First-principles data

## bare Fe(100), recoil ejection of Fe from the surface, kick along the outward normal to the Fe atom, which has 9 Fe-Fe bonds to the surface and is outermost, 0.65 nm² cell at 0 K, one trajectory after a recoil of 5.865 eV
r²SCAN molecular dynamics results
displacement of Fe along the outward surface normal after 13.22 fs: 0.58 Å
displacement of Fe along the outward surface normal after 24.24 fs: 1.03 Å
displacement of Fe along the outward surface normal after 39.38 fs: 1.56 Å
displacement of Fe along the outward surface normal after 54.33 fs: 2.00 Å
displacement of Fe along the outward surface normal after 76.26 fs: 2.53 Å
displacement of Fe along the outward surface normal after 103.95 fs: 3.06 Å